First-principles data

Compound & Space group & Case & Functional & Remark & Calculated band gap E$_{g}$ [eV] & measured \\
\hline
Cs$_{2}$KRbSe$_{6}$ & Cm & - & HSE & - & 1.8 & - \\
HfPdCu & I4mm & (1 1 0) surface, 11.9-Å-thick slab & HISS & - & 0.0 & - \\
YRh4Ge2 & P42/mnm & - & HISS & - & 0.0 & - \\
Cd$_{2}$ZnWO$_{6}$ & P2$_{1}$/c & - & HSE12 & - & 4.4 & - \\
TiSn$_{2}$TaS$_{8}$ & P2/m & two-dimensional (2D) nanosheet, 3-layer & HSEsol & - & 0.0 & - \\
Zr$_{2}$N & P$\bar{3}$m1 & (10$\bar{1}$0) surface, 8.5-Å-thick slab & GGA-PBEsol & - & 0.0 & - \\
Ca$_{5}$N$_{2}$S$_{2}$ & C2/m & - & r²SCAN & - & 1.9 & - \\
MnAl$_{2}$ & Fddd & (0 1 0) surface, 5.9-Å-thick slab & HSE & - & 0.0 & - \\
Hf3ZrCo2 & Pmc21 & (110) surface, 11.4 Å film & HSE & - & 0.0 & - \\
Ni$_{2}$CuAl$_{3}$ & P4/mmm & (1 1 0) surface, 8.2-Å-thick slab & HSE & - & 0.0 & - \\
Cd2SSe & Pmmn & (010) surface, 11.0 Å film & HISS & - & 1.2 & - \\
alpha-Mg$_{2}$C$_{3}$ & - & (1 0 0) surface, 15.8-Å-thick slab & HSE12s & - & 2.1 & - \\
AgSb$_{3}$ & R$\bar{3}$m & (10$\bar{1}$0) surface, 12.1-Å-thick slab & HSE & - & 0.0 & - \\
NbN & I4$_{1}$md & (1 1 0) surface, 7.1-Å-thick slab & LDA & doubtful: the gap is so narrow that the bands may be crossed or inverted & 0.1 & bulk NbN (δ, cubic, Fm-3m): band gap = 0 eV (a metal, no gap) \\
Hf$_{3}$Zr$_{2}$CN$_{4}$ & I4mm & (1 1 0) surface, 4.5-Å-thick slab & HSE & - & 0.0 & - \\
TiNbNi2Zn2 & P-3m1 & - & HSE12 & - & 0.0 & - \\
LuScS2Br2 & Pmm2 & sheet, 2 layers & HSE06+D3(BJ) & - & 3.3 & - \\
Sr$_{4}$Au$_{2}$N & I4/mmm & (1 0 0) surface, 7.6-Å-thick slab & rev-vdW-DF2 & - & 0.0 & - \\
ScNiCu & I4mm & - & HLE17 & - & 0.0 & - \\
Sr$_{2}$PdNiAs$_{4}$ & Pm & - & vdW-DF3-opt2 & - & 0.0 & - \\
Ti$_{3}$Cu$_{2}$Al$_{4}$ & C2/m & (1 1 0) surface, 11.2-Å-thick slab & HLE17 & - & 0.0 & - \\
Cd$_{3}$Se$_{2}$Te & Imm2 & (0 1 0) surface, 6.6-Å-thick slab & EV93 & - & 1.5 & - \\
ZrAu & P4/mmm & - & GGA-PBEsol & - & 0.0 & - \\
BaRh$_{2}$Sb & R$\bar{3}$m & - & r2SCAN+rVV10+SOC & - & 0.0 & - \\
Pd2Au3In2 & - & (100) film, about 9 Å thick (on the ordered crystal's own axes), with Cu for the outermost Pd & GGA-PBEsol & - & 0.0 & - \\
Fe$_{2}$Zr$_{3}$Si$_{4}$ & - & (010)-oriented slab, ca. 8 Å thick, in the ordered crystal's own setting, outermost Fe sites occupied by Co & HISS & - & 0.0 & - \\
Ba$_{2}$Y$_{2}$O$_{5}$ & C2/m & (0 1 0) surface, 4.3-Å-thick slab & HSE12 & - & 3.8 & - \\
CaPd$_{2}$InGa & - & (100)-oriented slab, ca. 9 Å thick, in the ordered crystal's own setting, outermost Ga sites occupied by Si & HSE & - & 0.0 & - \\
hexagonal Laves phase Be$_{2}$Re & - & (10$\bar{1}$0) surface, 3.8-Å-thick slab & r²SCAN & - & 0.0 & - \\
CaCu2GeSe4 & I-42m & - & HSE & - & 1.8 & - \\
PdBiTe & P213 & (001) surface, 6.6 Å film & vdW-DF3-opt1 & - & 0.3 & bulk PdBiTe (cobaltite type, P213): band gap = 0 eV (a metal, no gap) \\
Sc2NiIn2Sn4 & Cmmm & (100) surface, 6.3 Å film & HISS & - & 0.0 & - \\